Calculated properties

Crystal & Symmetry & Case & Method & Result \\
\hline
orthorhombic WPd$_{4}$Au & Pmmm, #47 & (110) surface plane, 6.8 Å thick & r2SCAN & mean NN distance 2.659 angstrom; film thickness (nucleus to nucleus) 4.669 angstrom; minimum distance between any two atoms 2.605 angstrom \\
Rh3Cu7 & C2/m & (100) surface, 12.9 Å film & r2SCAN & mean NN distance 2.523 angstrom; film thickness (nucleus to nucleus) 11.44 angstrom; minimum distance between any two atoms 2.480 angstrom \\
MoCoNi2 & I4/mmm & (100) surface, 5.2 Å film & r2SCAN & mean NN distance 2.468 angstrom; film thickness (nucleus to nucleus) 3.758 angstrom; minimum distance between any two atoms 2.424 angstrom \\
Ca2MgRh3 & P63/mmc & (10-10) surface, 9.5 Å film & r2SCAN & mean NN distance 2.725 angstrom; film thickness (nucleus to nucleus) 8.131 angstrom; minimum distance between any two atoms 2.575 angstrom \\
orthorhombic CoSe2 & Pnnm & (010) surface, 8.6 Å film & r2SCAN & mean NN distance 2.317 angstrom; film thickness (nucleus to nucleus) 7.479 angstrom; minimum distance between any two atoms 2.253 angstrom \\
monoclinic AcCN$_{2}$F & P2$_{1}$/m, #11 & (010) surface plane, 10.3 Å thick & r2SCAN & mean NN distance 1.709 angstrom; film thickness (nucleus to nucleus) 8.677 angstrom; minimum distance between any two atoms 1.225 angstrom \\
tetragonal EuZnSbF & P4/nmm, #129 & (101) surface plane, 7.7 Å thick & PBEsol & mean NN distance 2.528 angstrom; film thickness (nucleus to nucleus) 7.469 angstrom; minimum distance between any two atoms 2.356 angstrom \\
trigonal Nb$_{10}$Ge$_{7}$ & P$\bar{3}$1m, #162 & (10$\bar{1}$0) surface plane, 13.4 Å thick & r2SCAN & mean NN distance 2.629 angstrom; film thickness (nucleus to nucleus) 12.17 angstrom; minimum distance between any two atoms 2.536 angstrom \\
tetragonal Hf$_{2}$TiNi & P4/mmm, #123 & (110) surface plane, 11.0 Å thick & r2SCAN & mean NN distance 2.679 angstrom; film thickness (nucleus to nucleus) 8.867 angstrom; minimum distance between any two atoms 2.557 angstrom \\
BaPdAg2 & R-3m & (11-20) surface, 9.3 Å film & r2SCAN & mean NN distance 2.841 angstrom; film thickness (nucleus to nucleus) 7.028 angstrom; minimum distance between any two atoms 2.692 angstrom \\
tetragonal ScAlGe & P4/nmm, #129 & (100) surface plane, 7.7 Å thick & r2SCAN & mean NN distance 2.621 angstrom; film thickness (nucleus to nucleus) 6.299 angstrom; minimum distance between any two atoms 2.546 angstrom \\
beta-U$_{2}$N$_{3}$ & - & (0001) surface plane, 11.3 Å thick & PBEsol & mean NN distance 2.270 angstrom; film thickness (nucleus to nucleus) 9.688 angstrom; minimum distance between any two atoms 2.214 angstrom \\
hexagonal InSn$_{3}$ & P$\bar{6}$m2, #187 & (11$\bar{2}$0) surface plane, 4.9 Å thick & PBEsol & mean NN distance 3.085 angstrom; film thickness (nucleus to nucleus) 3.145 angstrom; minimum distance between any two atoms 2.998 angstrom \\
tetragonal MgZnO$_{2}$ & P$\bar{4}$m2, #115 & (100) surface plane, 8.1 Å thick & HSE06 & mean NN distance 1.921 angstrom; film thickness (nucleus to nucleus) 6.457 angstrom; minimum distance between any two atoms 1.860 angstrom \\
trigonal HgAs$_{2}$ & P$\bar{3}$m1, #164 & (11$\bar{2}$0) surface plane, 9.2 Å thick & PBEsol & mean NN distance 2.573 angstrom; film thickness (nucleus to nucleus) 7.670 angstrom; minimum distance between any two atoms 2.468 angstrom \\
TiMoSi & Pnma & (001) surface, 16.1 Å film & r2SCAN & mean NN distance 2.514 angstrom; film thickness (nucleus to nucleus) 14.39 angstrom; minimum distance between any two atoms 2.457 angstrom \\
rhombohedral Ti$_{7}$Cr$_{6}$ & R$\bar{3}$m, #166 & (10$\bar{1}$1) surface plane, 8.2 Å thick & r2SCAN & mean NN distance 2.434 angstrom; film thickness (nucleus to nucleus) 7.535 angstrom; minimum distance between any two atoms 1.948 angstrom \\
CsLi2BiBr6 & R-3 & (11-20) surface, 3.5 Å film & HSE06 & mean NN distance 2.632 angstrom; film thickness (nucleus to nucleus) 2.216 angstrom; minimum distance between any two atoms 2.413 angstrom \\
GaAlN2 & Cm & (010) surface, 4.7 Å film & r2SCAN & mean NN distance 1.839 angstrom; film thickness (nucleus to nucleus) 3.220 angstrom; minimum distance between any two atoms 1.784 angstrom \\
WCo2Al & P4/mmm & (110) surface, 7.6 Å film & r2SCAN & mean NN distance 2.443 angstrom; film thickness (nucleus to nucleus) 6.163 angstrom; minimum distance between any two atoms 2.389 angstrom \\
VCo$_{4}$Ga$_{3}$ & - & (100)-oriented film, ~8 Å thick ({110} of the parent cubic lattice), outermost Co replaced by Ru & PBEsol & mean NN distance 2.421 angstrom; thickness between the outermost atoms 7.011 angstrom; distance from a substituted site to the nearest host atom in the film 2.377 angstrom \\
rhombohedral AuSn$_{2}$Sb & R$\bar{3}$m, #166 & (10$\bar{1}$0) surface plane, 6.1 Å thick & PBEsol & mean NN distance 2.784 angstrom; film thickness (nucleus to nucleus) 5.626 angstrom; minimum distance between any two atoms 2.613 angstrom \\
tetragonal Ta$_{3}$MnRu$_{2}$ & P4/mmm, #123 & (110) surface plane, 4.3 Å thick & r2SCAN & mean NN distance 2.527 angstrom; film thickness (nucleus to nucleus) 2.166 angstrom; minimum distance between any two atoms 2.458 angstrom \\
tetragonal Ru$_{4}$FeGa$_{5}$ & P4/mmm, #123 & (101) surface plane, 11.7 Å thick & PBEsol & mean NN distance 2.502 angstrom; film thickness (nucleus to nucleus) 10.80 angstrom; minimum distance between any two atoms 2.428 angstrom \\
SrPtZn & - & (10$\bar{1}$0)-oriented film, about 12 Å thick, orientation given in the ordered crystal's axes, with calcium in place of the outermost strontium & PBEsol & mean NN distance 2.753 angstrom; thickness between the outermost atoms 11.15 angstrom; distance from a substituted site to the nearest host atom in the film 2.870 angstrom \\
orthorhombic YAuSi & Pnma, #62 & (001) surface plane, 7.7 Å thick & PBEsol & mean NN distance 2.685 angstrom; film thickness (nucleus to nucleus) 6.549 angstrom; minimum distance between any two atoms 2.526 angstrom \\
monoclinic Cd$_{3}$HgSeTe$_{3}$ & Cm, #8 & (010) surface plane, 6.8 Å thick & HSE06 & mean NN distance 2.711 angstrom; film thickness (nucleus to nucleus) 5.012 angstrom; minimum distance between any two atoms 2.598 angstrom \\
trigonal Sc$_{2}$C & P$\bar{3}$m1, #164 & (10$\bar{1}$0) surface plane, 5.7 Å thick & r2SCAN & mean NN distance 2.183 angstrom; film thickness (nucleus to nucleus) 4.343 angstrom; minimum distance between any two atoms 2.153 angstrom \\
tetragonal HfZrGa$_{2}$ & I4$_{1}$md, #109 & (110) surface plane, 8.1 Å thick & PBEsol & mean NN distance 2.609 angstrom; film thickness (nucleus to nucleus) 6.806 angstrom; minimum distance between any two atoms 2.481 angstrom \\
monoclinic CdSnGe$_{2}$O$_{6}$ & C2/c, #15 & (001) surface plane, 10.5 Å thick & PBEsol & mean NN distance 1.830 angstrom; film thickness (nucleus to nucleus) 9.735 angstrom; minimum distance between any two atoms 1.729 angstrom \\
monoclinic Mg$_{8}$In$_{3}$ & C2/m, #12 & (100) surface plane, 9.6 Å thick & r2SCAN & mean NN distance 3.049 angstrom; film thickness (nucleus to nucleus) 8.570 angstrom; minimum distance between any two atoms 2.999 angstrom \\
tetragonal Ir$_{2}$CoZn & I$\bar{4}$m2, #119 & (100) surface plane, 5.5 Å thick & r2SCAN & mean NN distance 2.598 angstrom; film thickness (nucleus to nucleus) 3.945 angstrom; minimum distance between any two atoms 2.570 angstrom \\